DFT results

## EtSH adsorbed on β-Si3N4(0001) with 6.0 NH2 and 6.0 NH per nm², associative (non-dissociative) adsorption at 0.67 nm⁻²
r²SCAN+rVV10 results
closest-contact distance between adsorbate S and surface H atoms not bonded to each other: 2.86 Å

## BuSH adsorbed on amorphous SiO2 with 2.1 OSiMe3 and 2.1 OH per nm², coverage 0.69 per nm², intact
r²SCAN+rVV10 results
remark: one small patch, and a learned potential made the glass; the surface is metastable, as it has a lower form
closest-contact distance between adsorbate S and surface H atoms not bonded to each other: 2.71 Å